Compound	Case	Theory	Bader charge of Ru (ground state) [e]	Bader charge of Ru (with the core hole, counting its charge) [e]
clean Ru(0001)	surface Ru atom (bonded to 9 Ru, and to 2 C and N of the adsorbate; 0.1 Å below the adsorbate-free surface's top heavy atom) beside intact adsorbed benzotriazole, coverage 0.99 × 10¹⁴ cm⁻²	r2SCAN on r2SCAN+rVV10 geometries	0.10	-0.20
bare, unpassivated (110) RuAl	surface Ru atom (bonded to 6 Al and 4 Ru, and to C of the adsorbate; 0.1 Å above the adsorbate-free surface's top heavy atom; one of 2 alike) beside intact adsorbed CoCp(CO)2, coverage 1.00 × 10¹⁴ cm⁻²	r2SCAN on r2SCAN+rVV10 geometries	-1.26	-1.22